compound & space group & functional & magnetic moment per atom [μB/atom] \\
\hline
FeRuPd₂Ni₄B₄ & Amm2, no. 38 & DFT (r2SCAN) & 0.26 \\